Computed values

Within DD-RSH-CAM, the point defect S_F in rutile MgF2 is found to have a minimum S–F interatomic distance in charge state +1 of 1.69 Å, an off-centre displacement of the S atom at charge +1 of 0.29 Å, a minimum S–Mg interatomic distance in charge state 0 of 2.29 Å, an off-centre displacement of the S atom at charge 0 of 0.11 Å, a minimum S–Mg interatomic distance in charge state -1 of 2.27 Å and an off-centre displacement of the S atom at charge -1 of 0.59 Å.